Relaxed structures from a DFT study of these cases:
- H2 adsorbed on amorphous WO3 with 4.1 OH per nm² (a model of tungsten's native oxide), carrying the product of O-H* + Ru(dmbd)(CO)3 → O-Ru(CO)3(dmbd·H)*
- the reaction Ru(CO)3(dmbd·H)* + H2 → RuH(CO)3* + dmbd·H2 on amorphous WO3 with 4.1 OH per nm² (a model of tungsten's native oxide), carrying the product of O-H* + Ru(dmbd)(CO)3 → O-Ru(CO)3(dmbd·H)*
- the reaction Ru(CO)3(dmbd·H)* + H2 → RuH(CO)3(dmbd·H)* + H* (with that H on an atom that held the fragment) on amorphous WO3 with 4.1 OH per nm² (a model of tungsten's native oxide), carrying the product of O-H* + Ru(dmbd)(CO)3 → O-Ru(CO)3(dmbd·H)*
- the reaction Ru(CO)3(dmbd·H)* + H2 → Ru(CO)2(dmbd·H)(H2)* + CO on amorphous WO3 with 4.1 OH per nm² (a model of tungsten's native oxide), carrying the product of O-H* + Ru(dmbd)(CO)3 → O-Ru(CO)3(dmbd·H)*

They can include metastable forms and reference structures, such as a clean host or a free molecule. Learned potentials proposed many of the starting structures, and made any amorphous part.

A slab (C9H18O78RuW24), relaxed in r2SCAN+rVV10 with the first 41 atoms held:
130
Lattice="13 0 0 -6.5 11.2583 0 0 0 32.5" pbc="T T F"
O 9.265 6.312 6
O 4.03 7.802 6.834
O 5.083 1.396 6.901
O 6.802 7.093 6.996
W 8.525 6.497 7.505
O 9.619 2.319 7.848
W 5.19 7.299 7.954
O -4.59 11.031 8.09
O 8.461 4.839 8.161
O -3.351 7.589 8.39
W 5.209 1.922 8.495
O -0.436 8.037 8.541
O 4.078 3.421 8.591
O 6.772 2.964 8.651
O 0 2.267 8.779
O 4.562 5.848 8.786
O 1.914 5.646 9.039
W 8.707 3.062 9.056
O 5.324 8.605 9.173
O 6.236 0.538 9.312
O -2.498 9.727 9.434
O 3.776 1.086 9.534
O 7.17 6.813 9.628
W -1.751 8.041 9.59
W 3.143 4.679 9.686
W -3.952 10.958 9.659
O -5.116 9.355 10.006
O -2.032 6.262 10.066
O 8.383 1.628 10.191
O 9.856 3.882 10.182
O 2.038 3.284 10.321
W 0.402 2.379 10.408
O 1.269 0.734 10.642
W 6.707 8.163 10.662
O -0.513 4.042 10.75
W 7.045 0.512 11.014
O 11.819 1.503 11.228
O 2.555 7.682 11.188
O 1.342 10.29 11.179
O 3.686 5.254 11.291
O -0.996 8.367 11.286
O 5.698 9.842 11.301
W -1.934 4.936 11.438
O 5.275 7.305 11.637
O 5.375 0.17 11.733
O -3.499 10.401 11.777
O 9.236 5.73 12.031
O 7.748 7.883 12.206
W 5.142 11.233 12.225
O -1.017 6.101 12.44
W 3.572 7.027 12.369
O 7.233 1.668 12.521
O 3.255 1.704 12.587
O 10.601 3.71 12.738
O 3.493 10.943 12.712
O 0.665 2.768 12.8
W 3.887 0.167 12.935
W -0.721 8.158 13.181
O 2.318 6.015 13.435
W 8.74 6.803 13.363
O -2.714 7.682 13.428
O 1 8.666 13.366
O 3.58 8.436 13.584
O -1.38 9.695 13.659
O 6.149 11.175 13.673
O 4.615 5.812 14.037
O 7.299 5.845 14.089
O 5.295 0.943 14.212
W 6.807 1.896 14.361
O 8.638 2.877 14.378
W 2.401 9.758 14.432
O 1.449 11.246 14.375
W 0.745 3.225 14.477
O 6.107 3.488 14.465
O -3.723 10.94 14.51
O 10.978 1.744 14.611
O 2.619 3.5 14.636
O 9.73 5.441 14.645
W 10.185 3.694 14.651
O -0.865 4.071 14.668
O -0.583 7.156 14.83
O 8.21 8.217 14.849
H -1.386 6.64 15.005
W 3.079 5.31 15.058
O 3.972 10.461 15.341
H 0.484 5.729 15.448
O 0.457 1.769 15.46
W 6.093 5.501 15.496
W 11.774 0.484 15.631
O 1.12 4.989 15.558
W -4.651 9.826 15.601
O 1.794 9.033 15.87
O 2.853 6.762 16.148
O 5.936 7.073 16.146
O 6.719 10.482 16.127
O 7.112 1.628 16.21
O 4.408 4.697 16.179
H 2.266 7.563 16.165
H 7.513 0.807 16.518
O 10.317 3.5 16.506
O 7 4.711 16.809
H 10.704 2.73 16.973
O -3.739 9.616 17.021
O 11.367 1.082 17.192
H 9.279 5.476 17.321
H 8.293 6.948 17.345
C 8.978 6.326 17.923
H 2.062 10.787 17.931
H 9.022 0.115 17.957
H 8.714 3.518 17.955
O 4.724 2.219 18.142
H -3.138 6.942 18.124
C 5.408 3.091 18.387
C 5.274 6.034 18.785
Ru 6.562 4.577 18.901
O 4.524 6.883 18.875
C 8.489 3.494 19.013
C 8.39 5.941 19.257
H 8.574 2.528 19.494
H 7.79 7.963 19.599
C 8.627 4.649 19.821
C 8.222 7.136 20.164
H -3.802 7.478 20.529
C 6.034 4.376 20.658
H 7.585 6.946 21.027
C 8.861 4.469 21.296
H 9.937 4.583 21.464
H 8.577 3.473 21.633
O 5.663 4.253 21.736
H 8.361 5.21 21.916

A slab (C9H18O78RuW24), relaxed in r2SCAN+rVV10 with the first 41 atoms held:
130
Lattice="13 0 0 -6.5 11.2583 0 0 0 32.5" pbc="T T F"
O 9.265 6.312 6
O 4.03 7.802 6.834
O 5.083 1.396 6.901
O 6.802 7.093 6.996
W 8.525 6.497 7.505
O 9.619 2.319 7.848
W 5.19 7.299 7.954
O -4.59 11.031 8.09
O 8.461 4.839 8.161
O -3.351 7.589 8.39
W 5.209 1.922 8.495
O -0.436 8.037 8.541
O 4.078 3.421 8.591
O 6.772 2.964 8.651
O 0 2.267 8.779
O 4.562 5.848 8.786
O 1.914 5.646 9.039
W 8.707 3.062 9.056
O 5.324 8.605 9.173
O 6.236 0.538 9.312
O -2.498 9.727 9.434
O 3.776 1.086 9.534
O 7.17 6.813 9.628
W -1.751 8.041 9.59
W 3.143 4.679 9.686
W -3.952 10.958 9.659
O -5.116 9.355 10.006
O -2.032 6.262 10.066
O 8.383 1.628 10.191
O 9.856 3.882 10.182
O 2.038 3.284 10.321
W 0.402 2.379 10.408
O 1.269 0.734 10.642
W 6.707 8.163 10.662
O -0.513 4.042 10.75
W 7.045 0.512 11.014
O 11.819 1.503 11.228
O 2.555 7.682 11.188
O 1.342 10.29 11.179
O 3.686 5.254 11.291
O -0.996 8.367 11.286
O 5.692 9.837 11.307
W -1.933 4.935 11.437
O 5.273 7.301 11.636
O 5.37 0.168 11.739
O -3.51 10.397 11.781
O 9.235 5.724 12.035
O 7.739 7.872 12.21
W 5.132 11.233 12.224
O -1.017 6.105 12.439
W 3.574 7.037 12.37
O 7.25 1.648 12.514
O 3.265 1.691 12.624
O 10.622 3.712 12.741
O 3.483 10.953 12.718
O 0.657 2.784 12.812
W 3.891 0.144 12.942
W -0.718 8.151 13.18
O 2.338 6.007 13.444
W 8.739 6.797 13.367
O -2.724 7.684 13.422
O 0.996 8.663 13.37
O 3.574 8.44 13.583
O -1.384 9.686 13.658
O 6.138 11.185 13.672
O 4.632 5.821 14.069
O 7.303 5.816 14.1
O 5.302 0.907 14.261
O 8.624 2.916 14.325
W 6.792 1.883 14.358
O 6.078 3.474 14.384
O 1.43 11.244 14.415
W 0.736 3.228 14.491
W 2.394 9.768 14.456
O -3.72 10.913 14.52
O 10.96 1.747 14.621
W 10.173 3.695 14.648
O 2.61 3.498 14.657
O -0.875 4.066 14.702
O 9.738 5.451 14.651
O -0.594 7.146 14.827
O 8.193 8.199 14.852
H -1.396 6.624 14.994
W 3.078 5.307 15.07
O 3.97 10.457 15.345
H 0.48 5.747 15.438
O 0.45 1.765 15.464
W 6.097 5.44 15.486
W 11.766 0.489 15.636
O 1.114 5.005 15.552
W -4.662 9.808 15.608
O 1.801 9.003 15.875
O 6.71 10.475 16.121
O 7.188 1.785 16.202
O 4.407 4.659 16.177
O 2.868 6.748 16.175
O 6.008 6.977 16.223
H 2.293 7.563 16.185
O 10.25 3.477 16.507
H 7.264 2.691 16.573
O 6.995 4.534 16.772
H 10.642 2.702 16.965
O -3.763 9.589 17.034
O 11.367 1.083 17.197
H 9.25 5.414 17.342
H 8.246 6.875 17.292
C 8.925 6.282 17.905
H 8.78 3.501 18.058
H -3.202 6.916 18.101
O 4.641 2.168 18.217
C 5.352 3.027 18.429
C 5.222 5.961 18.742
O 4.468 6.806 18.834
Ru 6.523 4.515 18.896
C 8.48 3.496 19.097
C 8.315 5.944 19.241
H 7.649 7.961 19.474
H 8.58 2.548 19.611
C 8.561 4.685 19.866
C 8.091 7.174 20.086
H -3.952 7.56 20.454
H 6.461 0.951 20.641
C 5.975 4.35 20.648
H 7.441 7.005 20.944
H 6.255 1.209 21.306
C 8.757 4.569 21.353
H 9.825 4.71 21.543
H 8.483 3.581 21.721
O 5.587 4.237 21.721
H 8.227 5.323 21.929

A slab (C8H18O77RuW24), relaxed in r2SCAN+rVV10 with the first 41 atoms held:
128
Lattice="13 0 0 -6.5 11.2583 0 0 0 32.5" pbc="T T F"
O 9.265 6.312 6
O 4.03 7.802 6.834
O 5.082 1.396 6.901
O 6.802 7.093 6.996
W 8.525 6.497 7.505
O 9.619 2.319 7.848
W 5.19 7.299 7.954
O -4.59 11.031 8.09
O 8.461 4.839 8.161
O -3.351 7.589 8.39
W 5.209 1.922 8.495
O -0.436 8.037 8.542
O 4.078 3.421 8.591
O 6.772 2.964 8.651
O 0 2.267 8.779
O 4.562 5.848 8.786
O 1.914 5.646 9.039
W 8.707 3.062 9.056
O 5.324 8.605 9.173
O 6.236 0.538 9.312
O -2.498 9.728 9.434
O 3.776 1.086 9.534
O 7.17 6.813 9.628
W -1.751 8.041 9.59
W 3.144 4.679 9.686
W -3.952 10.958 9.659
O -5.116 9.355 10.006
O -2.032 6.262 10.066
O 8.383 1.628 10.191
O 9.856 3.882 10.182
O 2.038 3.284 10.321
W 0.402 2.379 10.408
O 1.269 0.734 10.642
W 6.707 8.163 10.662
O -0.513 4.042 10.75
W 7.045 0.512 11.014
O 11.819 1.503 11.228
O 2.555 7.682 11.188
O 1.342 10.29 11.179
O 3.686 5.254 11.292
O -0.996 8.367 11.286
O 5.691 9.837 11.307
W -1.933 4.935 11.437
O 5.273 7.301 11.636
O 5.37 0.168 11.737
O -3.51 10.397 11.78
O 9.235 5.724 12.034
O 7.739 7.872 12.21
W 5.131 11.233 12.224
O -1.016 6.104 12.439
W 3.574 7.037 12.371
O 7.253 1.644 12.517
O 3.265 1.692 12.619
O 10.62 3.711 12.741
O 3.483 10.953 12.718
O 0.66 2.781 12.808
W 3.89 0.145 12.939
W -0.718 8.153 13.18
O 2.34 6.007 13.447
W 8.739 6.797 13.366
O -2.723 7.684 13.419
O 0.996 8.666 13.372
O 3.574 8.44 13.583
O -1.385 9.687 13.659
O 6.138 11.185 13.671
O 4.636 5.82 14.071
O 7.304 5.817 14.099
O 5.301 0.909 14.258
O 8.626 2.913 14.334
W 6.792 1.883 14.36
O 6.082 3.475 14.379
O 1.43 11.245 14.422
W 0.739 3.228 14.487
W 2.393 9.767 14.457
O -3.723 10.916 14.516
O 10.963 1.748 14.62
W 10.176 3.696 14.648
O 9.74 5.452 14.65
O 2.613 3.497 14.651
O -0.871 4.068 14.695
O -0.595 7.147 14.826
O 8.196 8.199 14.853
H -1.393 6.619 14.99
W 3.085 5.304 15.071
O 3.971 10.458 15.345
H 0.486 5.741 15.446
O 0.453 1.766 15.461
W 6.103 5.436 15.489
W 11.767 0.489 15.635
O 1.12 4.999 15.556
W -4.661 9.81 15.605
O 1.805 9.001 15.877
O 6.711 10.475 16.12
O 7.171 1.788 16.207
O 4.413 4.651 16.179
O 2.874 6.744 16.176
O 6.015 6.973 16.226
H 2.299 7.558 16.189
O 10.265 3.484 16.506
H 7.241 2.698 16.572
O 7.009 4.53 16.768
H 10.655 2.708 16.964
O -3.759 9.599 17.031
O 11.371 1.085 17.197
H 8.235 6.91 17.346
H 9.255 5.461 17.376
H 8.82 3.539 18.049
C 8.909 6.31 17.957
H -3.229 6.947 18.188
H 5.256 3.431 18.276
H 5.869 2.91 18.486
C 5.231 5.932 18.749
O 4.471 6.773 18.844
Ru 6.565 4.536 18.896
C 8.533 3.501 19.09
C 8.266 5.928 19.268
H 7.541 7.92 19.538
H 8.636 2.538 19.576
C 8.57 4.662 19.887
C 8.008 7.136 20.136
H -4.046 7.542 20.51
C 5.991 4.35 20.625
H 7.363 6.931 20.99
C 8.778 4.534 21.368
H 9.841 4.709 21.555
H 8.541 3.531 21.724
O 5.586 4.224 21.693
H 8.224 5.261 21.956

A slab (C8H18O77RuW24), relaxed in r2SCAN+rVV10 with the first 41 atoms held:
128
Lattice="13 0 0 -6.5 11.2583 0 0 0 32.5" pbc="T T F"
O 9.265 6.312 6
O 4.03 7.802 6.834
O 5.082 1.396 6.901
O 6.802 7.093 6.996
W 8.525 6.497 7.505
O 9.619 2.319 7.848
W 5.19 7.299 7.954
O -4.59 11.031 8.09
O 8.461 4.839 8.161
O -3.351 7.589 8.39
W 5.209 1.922 8.495
O -0.436 8.037 8.542
O 4.078 3.421 8.591
O 6.772 2.964 8.651
O 0 2.267 8.779
O 4.562 5.848 8.786
O 1.914 5.646 9.039
W 8.707 3.062 9.056
O 5.324 8.605 9.173
O 6.236 0.538 9.312
O -2.498 9.728 9.434
O 3.776 1.086 9.534
O 7.17 6.813 9.628
W -1.751 8.041 9.59
W 3.144 4.679 9.686
W -3.952 10.958 9.659
O -5.116 9.355 10.006
O -2.032 6.262 10.066
O 8.383 1.628 10.191
O 9.856 3.882 10.182
O 2.038 3.284 10.321
W 0.402 2.379 10.408
O 1.269 0.734 10.642
W 6.707 8.163 10.662
O -0.513 4.042 10.75
W 7.045 0.512 11.014
O 11.819 1.503 11.228
O 2.555 7.682 11.188
O 1.342 10.29 11.179
O 3.686 5.254 11.292
O -0.996 8.367 11.286
O 5.698 9.841 11.301
W -1.934 4.935 11.438
O 5.275 7.305 11.637
O 5.376 0.172 11.732
O -3.499 10.398 11.775
O 9.236 5.732 12.03
O 7.747 7.884 12.206
W 5.144 11.233 12.225
O -1.018 6.1 12.44
W 3.572 7.026 12.369
O 7.236 1.671 12.522
O 3.252 1.7 12.586
O 10.593 3.71 12.739
O 3.495 10.944 12.712
O 0.671 2.765 12.796
W 3.886 0.164 12.934
W -0.721 8.158 13.182
O 2.32 6.014 13.437
W 8.739 6.804 13.363
O -2.714 7.684 13.426
O 1 8.664 13.372
O 3.58 8.436 13.585
O -1.378 9.696 13.659
O 6.152 11.178 13.673
O 4.619 5.815 14.041
O 7.297 5.85 14.09
O 5.295 0.945 14.206
W 6.808 1.894 14.36
O 8.641 2.872 14.405
W 2.405 9.758 14.434
O 1.449 11.244 14.37
W 0.749 3.228 14.473
O 6.111 3.486 14.466
O -3.722 10.938 14.509
O 10.983 1.75 14.611
O 2.623 3.503 14.63
O 9.73 5.443 14.644
W 10.19 3.697 14.653
O -0.858 4.079 14.653
O -0.586 7.157 14.83
O 8.211 8.214 14.851
H -1.387 6.638 15.004
W 3.086 5.311 15.06
O 3.975 10.464 15.337
O 0.461 1.775 15.459
W 6.1 5.502 15.503
H 0.489 5.725 15.458
W 11.777 0.487 15.631
O 1.126 4.987 15.563
W -4.65 9.823 15.602
O 1.8 9.045 15.879
O 2.859 6.766 16.145
O 6.723 10.485 16.127
O 7.086 1.593 16.218
O 4.413 4.691 16.181
O 5.946 7.068 16.167
H 2.271 7.565 16.177
H 7.413 0.725 16.479
O 10.35 3.519 16.506
O 7.018 4.696 16.796
H 10.724 2.743 16.974
O -3.734 9.617 17.02
O 11.372 1.084 17.192
H 9.253 5.5 17.447
H 8.244 6.949 17.587
H 8.732 3.485 17.892
H 5.251 3.405 18.137
C 8.919 6.281 18.123
H 5.884 2.883 18.234
H -3.212 6.88 18.418
C 5.253 5.872 18.822
C 8.497 3.353 18.938
Ru 6.559 4.45 18.87
O 4.509 6.725 18.937
H 8.581 2.342 19.321
C 8.28 5.753 19.388
C 8.571 4.418 19.853
H 7.608 7.716 19.906
C 8.058 6.853 20.399
C 5.968 4.095 20.57
H -3.985 7.186 20.816
H 7.41 6.561 21.225
C 8.785 4.119 21.309
H 8.538 3.085 21.548
H 9.851 4.26 21.512
O 5.558 3.863 21.619
H 8.24 4.778 21.98

A slab (C9H16O78RuW24), relaxed in r2SCAN+rVV10 with the first 41 atoms held:
128
Lattice="13 0 0 -6.5 11.2583 0 0 0 32.5" pbc="T T F"
O 9.265 6.312 6
O 4.03 7.802 6.834
O 5.083 1.396 6.901
O 6.802 7.093 6.996
W 8.525 6.497 7.505
O 9.619 2.319 7.848
W 5.19 7.299 7.954
O -4.59 11.031 8.09
O 8.461 4.839 8.161
O -3.351 7.589 8.39
W 5.209 1.922 8.495
O -0.436 8.037 8.541
O 4.078 3.421 8.591
O 6.772 2.964 8.651
O 0 2.267 8.779
O 4.562 5.848 8.786
O 1.914 5.646 9.039
W 8.707 3.062 9.056
O 5.324 8.605 9.173
O 6.236 0.538 9.312
O -2.498 9.727 9.434
O 3.776 1.086 9.534
O 7.17 6.813 9.628
W -1.751 8.041 9.59
W 3.143 4.679 9.686
W -3.952 10.958 9.659
O -5.116 9.355 10.006
O -2.032 6.262 10.066
O 8.383 1.628 10.191
O 9.856 3.882 10.182
O 2.038 3.284 10.321
W 0.402 2.379 10.408
O 1.269 0.734 10.642
W 6.707 8.163 10.662
O -0.513 4.042 10.75
W 7.045 0.512 11.014
O 11.819 1.503 11.228
O 2.555 7.682 11.188
O 1.342 10.29 11.179
O 3.686 5.254 11.291
O -0.996 8.367 11.286
O 5.691 9.837 11.306
W -1.933 4.935 11.437
O 5.273 7.301 11.636
O 5.37 0.167 11.738
O -3.51 10.397 11.781
O 9.235 5.724 12.034
O 7.738 7.871 12.21
W 5.132 11.233 12.224
O -1.017 6.105 12.439
W 3.574 7.037 12.37
O 7.251 1.647 12.515
O 3.266 1.691 12.623
O 10.621 3.711 12.739
O 3.483 10.952 12.717
O 0.659 2.78 12.804
W 3.891 0.144 12.942
W -0.717 8.151 13.18
O 2.339 6.007 13.444
W 8.739 6.797 13.367
O -2.724 7.684 13.422
O 0.997 8.663 13.37
O 3.575 8.439 13.583
O -1.384 9.685 13.659
O 6.139 11.182 13.671
O 4.633 5.82 14.07
O 7.304 5.816 14.102
O 5.303 0.907 14.261
O 8.625 2.915 14.325
W 6.792 1.882 14.358
O 6.079 3.474 14.384
O 1.43 11.244 14.415
W 0.738 3.226 14.484
W 2.395 9.767 14.456
O -3.72 10.913 14.519
O 10.961 1.745 14.618
W 10.174 3.694 14.646
O 9.74 5.45 14.65
O 2.611 3.496 14.65
O -0.873 4.063 14.695
O -0.594 7.145 14.827
O 8.192 8.199 14.851
H -1.395 6.623 14.993
W 3.079 5.305 15.069
O 3.971 10.456 15.345
H 0.481 5.741 15.438
O 0.452 1.763 15.458
W 6.097 5.438 15.487
W 11.767 0.488 15.635
O 1.115 4.999 15.551
W -4.662 9.808 15.607
O 1.803 9.002 15.875
O 6.711 10.475 16.122
O 7.189 1.785 16.202
O 4.406 4.656 16.177
O 2.866 6.745 16.175
O 6.007 6.974 16.225
H 2.293 7.561 16.185
O 10.254 3.477 16.505
H 7.264 2.691 16.572
O 6.994 4.532 16.773
H 10.645 2.701 16.963
O -3.762 9.588 17.033
O 11.37 1.085 17.195
H 9.249 5.415 17.337
H 8.246 6.877 17.285
C 8.925 6.284 17.898
H 8.784 3.504 18.06
H -3.202 6.918 18.093
O 4.649 2.164 18.228
C 5.361 3.023 18.437
C 5.222 5.957 18.741
O 4.466 6.8 18.833
Ru 6.527 4.515 18.898
C 8.488 3.501 19.1
C 8.316 5.949 19.236
H 7.646 7.966 19.463
H 8.593 2.555 19.616
C 8.567 4.692 19.865
C 8.09 7.181 20.078
H -3.953 7.571 20.444
C 5.981 4.355 20.651
H 7.441 7.013 20.936
C 8.766 4.585 21.352
H 9.833 4.739 21.539
H 8.506 3.595 21.724
O 5.595 4.248 21.725
H 8.229 5.335 21.926

A slab (C8H18O77RuW24), relaxed in r2SCAN+rVV10 with the first 41 atoms held:
128
Lattice="13 0 0 -6.5 11.2583 0 0 0 32.5" pbc="T T F"
O 9.265 6.312 6
O 4.03 7.802 6.834
O 5.083 1.396 6.901
O 6.802 7.093 6.996
W 8.525 6.497 7.505
O 9.619 2.319 7.848
W 5.19 7.299 7.954
O -4.59 11.031 8.09
O 8.461 4.839 8.161
O -3.351 7.589 8.39
W 5.209 1.922 8.495
O -0.436 8.037 8.541
O 4.078 3.421 8.591
O 6.772 2.964 8.651
O 0 2.267 8.779
O 4.562 5.848 8.786
O 1.914 5.646 9.039
W 8.707 3.062 9.056
O 5.324 8.605 9.173
O 6.236 0.538 9.312
O -2.498 9.727 9.434
O 3.776 1.086 9.534
O 7.17 6.813 9.628
W -1.751 8.041 9.59
W 3.143 4.679 9.686
W -3.952 10.958 9.659
O -5.116 9.355 10.006
O -2.032 6.262 10.066
O 8.383 1.628 10.191
O 9.856 3.882 10.182
O 2.038 3.284 10.321
W 0.402 2.379 10.408
O 1.269 0.734 10.642
W 6.707 8.163 10.662
O -0.513 4.042 10.75
W 7.045 0.512 11.014
O 11.819 1.503 11.228
O 2.555 7.682 11.188
O 1.342 10.29 11.179
O 3.686 5.254 11.291
O -0.996 8.367 11.286
O 5.698 9.841 11.302
W -1.935 4.936 11.438
O 5.275 7.304 11.637
O 5.375 0.173 11.733
O -3.499 10.398 11.775
O 9.236 5.732 12.03
O 7.748 7.885 12.206
W 5.144 11.233 12.225
O -1.018 6.1 12.44
W 3.571 7.027 12.369
O 7.235 1.67 12.523
O 3.252 1.701 12.585
O 10.593 3.711 12.739
O 3.495 10.944 12.713
O 0.672 2.767 12.797
W 3.885 0.165 12.933
W -0.721 8.159 13.182
O 2.32 6.015 13.437
W 8.74 6.805 13.363
O -2.713 7.685 13.427
O 1 8.664 13.372
O 3.58 8.436 13.584
O -1.378 9.697 13.659
O 6.152 11.178 13.673
O 4.618 5.816 14.04
O 7.296 5.852 14.088
O 5.294 0.947 14.206
W 6.806 1.897 14.361
O 8.641 2.872 14.404
W 2.406 9.757 14.436
O 1.45 11.243 14.373
W 0.749 3.229 14.473
O 6.112 3.49 14.467
O -3.722 10.939 14.509
O 10.983 1.749 14.611
O 2.624 3.503 14.634
O 9.729 5.443 14.644
W 10.19 3.697 14.653
O -0.859 4.078 14.654
O -0.585 7.157 14.83
O 8.213 8.216 14.851
H -1.388 6.64 15.006
W 3.086 5.311 15.061
O 3.977 10.464 15.338
O 0.461 1.776 15.459
W 6.1 5.508 15.503
H 0.489 5.729 15.452
W 11.777 0.488 15.632
O 1.125 4.99 15.56
W -4.649 9.825 15.603
O 1.802 9.042 15.88
O 2.859 6.764 16.148
O 6.724 10.486 16.127
O 7.085 1.598 16.219
O 4.416 4.695 16.182
O 5.943 7.076 16.16
H 2.271 7.563 16.178
H 7.415 0.732 16.483
O 10.348 3.518 16.507
O 7.023 4.709 16.797
H 10.723 2.741 16.974
O -3.733 9.62 17.021
O 11.372 1.085 17.192
H 9.27 5.511 17.419
H 8.268 6.968 17.53
H 8.74 3.511 17.906
C 8.942 6.309 18.079
H 5.261 3.452 18.169
H 5.892 2.928 18.278
H -3.185 6.911 18.356
C 5.275 5.931 18.816
Ru 6.576 4.506 18.878
O 4.534 6.787 18.93
C 8.511 3.402 18.956
H 8.593 2.399 19.361
C 8.307 5.812 19.357
C 8.594 4.486 19.848
H 7.647 7.788 19.834
C 8.094 6.935 20.345
C 5.996 4.19 20.589
H -3.945 7.272 20.749
H 7.449 6.664 21.179
C 8.817 4.217 21.31
H 9.885 4.358 21.501
H 8.566 3.19 21.573
O 5.593 3.987 21.646
H 8.281 4.895 21.969
